According to PBEsol, BaCa<sub>2</sub>Au<sub>2</sub> [I4/mmm] has a density of states within about 0.4 eV of the Fermi level of 0.749 states/eV per atom. At the r2SCAN level, Cd substituting for Li in LiFeCl4 [I-4] (1 in 5) shows a net spin moment of the cell of 24 μB and a largest spin moment on one atom of 3.905 μB. At the PBEsol level, a gallium substitutional on aluminum (GaAl) in AlTaC<sub>2</sub> [P3m1] (1 of 9 replaced) shows a density of states within about 0.4 eV of the Fermi level of 0.247 states/eV per atom. According to HSE06, the (010) surface of TiVO4 [Imm2] (9.4 Å film) has a largest spin moment on one atom of 0.932 μB. According to HSE06, an antimony substitutional on sulfur (SbS) in RhSnS [P-1] (1 of 12 replaced) (remark: doubtful: it includes the strain energy of another functional's geometry) has a substitution energy of 1.13 eV. At the LAK level, La<sub>2</sub>SnI<sub>2</sub> [P-3m1] (remark: doubtful: it includes the strain energy of another functional's geometry) shows an energy of formation of -1.47 eV/atom. At the r2SCAN level, a phosphorus substitutional on nitrogen (PN) (site 1 of 6) in Hf<sub>3</sub>Zr<sub>2</sub>TaN<sub>6</sub> [P3m1] (dopant: P, 16.7%) shows a density of states within about 0.4 eV of the Fermi level of 0.301 states/eV per atom. At the MACE-MPA-0 (machine-learned potential) level, a neutral lanthanum monovacancy (VLa) in La<sub>2</sub>Rh<sub>3</sub>Al [R-3m] (24-atom supercell, referenced to the pure elements) (remark: doubtful) shows a defect formation energy of 1.65 eV. According to optPBE-vdW, Ba<sub>4</sub>SrAu<sub>2</sub>O<sub>8</sub> [I4/mmm] has a theoretical widest gap near the Fermi level of 1.256 eV and a theoretical gap between filled and empty levels of 1.256 eV. According to PET-OMAD-S (machine-learned potential), AuSbTe [C2/c] (remark: doubtful: it relaxed to a cell whose proportions differ from the given one's by over 8%) has a shear modulus (Hill average) of 22.16 GPa, a Young's modulus (Hill average) of 55.61 GPa, a Poisson's ratio (Hill average) of 0.255, a longitudinal speed of sound in a polycrystal of 2.649 km/s, a transverse speed of sound in a polycrystal of 1.519 km/s and an elastic Debye temperature of 170.2 K. According to r2SCAN, La<sub>2</sub>Zn<sub>3</sub>AlGe<sub>4</sub> [P-4m2] has a bulk modulus of 77 GPa. At the r2SCAN+SOC level, a magnesium substitutional on gold (MgAu) in blue gold (AuIn<sub>2</sub>) (1 of 8 replaced) shows a density of states within about 0.4 eV of the Fermi level of 0.329 states/eV per atom. According to r2SCAN+D3(BJ)-ATM, N substituting for S (site 8 of 8) in Hf2ZrTiS8 [P1] (1 in 16) (remark: doubtful) has a substitution energy of 1.85 eV. At the optPBE-vdW level, a (110)-oriented SrY<sub>3</sub>In<sub>2</sub> surface [Pmc2<sub>1</sub>] (4.7 Å thick layer) (remark: doubtful: it includes the strain energy of another functional's geometry) shows a surface energy of 1.05 J/m2. According to PBEsol, a (100)-oriented Co<sub>3</sub>Ni surface [I4/mmm] (5.2 Å thick layer) has a theoretical band gap of 0.00 eV. According to PBEsol+DMFT, a tin dopant on an indium site (SnIn) (site 2 of 2) in Rh4NiZnIn2 [P4/mmm] (25% Sn substitution) has a largest lasting moment of a d shell in the paramagnet of 0.786 μB and a largest instantaneous moment of a d shell of 1.142 μB.